rhombohedral CaAu₃Al₇ (space group R3̄c, No. 167) by DFT (r2SCAN) -> states at the Fermi level 0.41 per eV per atom
orthorhombic Sr₂Au₅Zn₅ (space group Pmmm, No. 47) by DFT (r2SCAN) -> states at the Fermi level 0.35 per eV per atom
hexagonal La₅Pt₃ (space group P6₃/mcm, No. 193) by DFT (r2SCAN) -> states at the Fermi level 0.87 per eV per atom
MgHfAgAu (space group F-43m) by DFT (r2SCAN) -> states at the Fermi level 0.43 per eV per atom